- Sc$_5$CoAg$_2$ in No. 55: r2SCAN average QTAIM atomic volume of Sc 13.2 Å³, average QTAIM atomic volume of Co 30.7 Å³, average QTAIM atomic volume of Ag 31.7 Å³